DFT results

When a (110)-oriented orthorhombic CuPtFe surface in Imm2, no. 44 (8.6 Å slab) is calculated with hybrid DFT (HSE06), the theoretical bandgap is 0.00 eV.
We ran BEEF-vdW on orthorhombic Al8P6AsSb in Amm2, no. 38 and found that its theoretical largest energy gap near the Fermi level is 1.110 eV and its theoretical energy separation between the highest filled and lowest empty states is 1.110 eV.
We ran DFT (r2SCAN) on Ge substituting for Bi in Pd5BiSe in P4/mmm (1 in 4) and found that its substitution energy E_sub is -0.11 eV.
When Te substituting for Br (site 1 of 2) in Cs4HBr3 in Cmmm (5.56% Te) is calculated with DFT-PBEsol, the net magnetic moment of the simulation cell (spin only) is 1 Bohr magnetons and the max. atomic spin moment ms is 0.549 Bohr magnetons.